DFT results

Ru(0001) with 1 ML of H in fcc sites, surface Ru atom (bonded to 2 H and 9 Ru, and to O of the adsorbate; level with the adsorbate-free surface's top heavy atom) beside reacted AlMe2(OiPr) (split into C4H10AlO (on Ru) and CH4 (with H from the slab, with no bond to the surface)), adsorbate coverage of 0.99 per nm²
functional: PBEsol ΔSCF on r²SCAN+rVV10 geometries
remark: its lab check passed, but had no case like this; other products may be lower
core-level Ru 3d5/2 binding energy (from the Fermi level, calibrated to one measured line): 279.97 eV
core-level Ru 3d5/2 binding-energy shift (relative to the substrate's own line): -0.02 eV

bare RuAl(110), surface Ru atom (bonded to 6 Al and 4 Ru, and to 2 C of the adsorbate; 0.2 Å above the adsorbate-free surface's top heavy atom) beside intact adsorbed NiCp2, coverage 1.00 per nm²
functional: RPBE ΔSCF on r²SCAN+rVV10 geometries
remark: its lab check passed, but had no case like this; partly dissociated, with a bond stretched by over 18%; its calibration, in a metal, may not carry over
core-level Ru 3d5/2 binding energy (from the Fermi level, calibrated to one measured line): 278.96 eV